First-principles data

crystal, symmetry, system, functional, remark, vacuum work function [eV]
Mg4ZnIn5 (001) surface, P-1, film thickness 13.5 Å, rev-vdW-DF2, -, 4.00
SrPt2GaGe, P4/nmm, "(100) surface, 4.3 Å film", GGA-PBEsol, doubtful, 3.22